{"formula": "Ag2ZnSnS4 (100)", "sg": "I-4", "xc": "r²SCAN", "E_surf [J/m2]": 0.5}
{"formula": "hexagonal perovskite BaNiO3 (30-31)", "case": "ISPIN = 1", "xc": "r2SCAN+U", "remark": "may be polar", "E_surf [J/m2]": 1.1}
{"formula": "HgSbAs", "sg": "P3m1", "case": "(01-12) surface", "xc": "r2SCAN+rVV10", "E_surf [J/m2]": 0.4}
{"formula": "AgIn4AlSe8 (010)", "sg": "P2", "xc": "r2SCAN+rVV10", "remark": "may be polar", "E_surf [J/m2]": 0.4}
{"formula": "Ti3Ga3C5 (0001)", "sg": "P6_3/mmc", "xc": "r²SCAN", "E_surf [J/m2]": 0.6}
{"formula": "Sr5Rh14B10", "sg": "Fmmm", "case": "(011) surface", "xc": "r²SCAN", "E_surf [J/m2]": 1.8}
{"formula": "La3Ni2O7-2222 (100)", "sg": "Cmcm", "xc": "r²SCAN", "E_surf [J/m2]": 1.0}
{"formula": "NdCoAsH", "sg": "P4/nmm", "case": "(201) surface", "xc": "r²SCAN", "E_surf [J/m2]": 1.3}
{"formula": "CaAu2Si (120)", "sg": "P2_1/c", "xc": "r²SCAN", "E_surf [J/m2]": 0.8}
{"formula": "wolframite-type GaTaO4 (11-1)", "sg": "P2/c", "xc": "r²SCAN", "E_surf [J/m2]": 1.0}
{"formula": "Nb4Re (11-20)", "sg": "R-3m", "xc": "r²SCAN", "E_surf [J/m2]": 2.6}
{"formula": "AgIr2S4", "sg": "Fd-3m", "case": "(100) surface", "xc": "r²SCAN", "E_surf [J/m2]": 0.8}
{"formula": "Mn5Co3 (311)", "sg": "Cmmm", "xc": "r²SCAN", "E_surf [J/m2]": 2.4}
{"formula": "Nb3Al2 (211)", "sg": "P4/mbm", "xc": "r²SCAN", "E_surf [J/m2]": 2.3}
{"formula": "ZrNb5C4", "sg": "C2/m", "case": "(100) surface", "xc": "r²SCAN", "E_surf [J/m2]": 2.1}
{"formula": "antiperovskite Ti3TlC (310)", "xc": "r²SCAN", "E_surf [J/m2]": 2.2}
{"formula": "LaMoN3 (22-1)", "sg": "C2/c", "xc": "r²SCAN", "E_surf [J/m2]": 1.1}
{"formula": "Mn3FeCo4 (102)", "sg": "P4/mmm", "xc": "r²SCAN", "E_surf [J/m2]": 2.5}
{"formula": "Al3AsTe3 (001)", "sg": "Cm", "xc": "r2SCAN+rVV10", "remark": "may be polar", "E_surf [J/m2]": 0.6}
{"formula": "SnWO4 (010)", "sg": "Pnna", "xc": "r²SCAN", "E_surf [J/m2]": 0.3}
{"formula": "V6CoNi (321)", "sg": "Pm-3", "case": "ISPIN = 1", "xc": "r²SCAN", "E_surf [J/m2]": 3.2}
{"formula": "BiNi4O8 (01-15)", "sg": "R-3m", "xc": "r²SCAN", "E_surf [J/m2]": 0.6}
{"formula": "AgInSeS", "sg": "I212121", "case": "(101) surface", "xc": "r2SCAN+rVV10", "E_surf [J/m2]": 0.5}
{"formula": "Sr16Rh8Ta7SbO48 (110)", "sg": "I4/m", "xc": "r²SCAN", "remark": "may be polar", "E_surf [J/m2]": 1.4}